DFT results

[r²SCAN] Dy3WO6(BO3) (P63): electronic part of the relative permittivity (εel) = 4.12, ionic dielectric constant = 10.7, refraction index = 2.03, refractive index anisotropy (Δn) = 0.029, R (below Eg) = 0.116, electronic polarizability volume = 20.0 Å³ per formula unit